DFT results

The reaction O-H* + Hf(NMe2)4 → O-Hf(NMe2)3* + HNMe2 (Hf(NMe2)4 = tetrakis(dimethylamido)hafnium) at a full inhibitor layer of 1,2-ethanedithiol (bound by ethanedithiol + OH* → C2H5S2* + H2O; 3.3 per nm²) on a-HfO2 with a surface OH coverage of 6.7 per nm² (A = 1.19 nm² per cell) was studied in ωB97M-V//r2SCAN+rVV10 (remark: not checked against measurements; from a constrained structure, not a true saddle; one patch of a glass that a learned potential made), where its TS energy relative to separated reactants equals 0.65 eV, its activation barrier relative to the adsorbed state equals 1.66 eV and its inhibitor-induced shift in transition-state energy (inhibited minus uninhibited surface, each at its best site) equals 2.78 eV.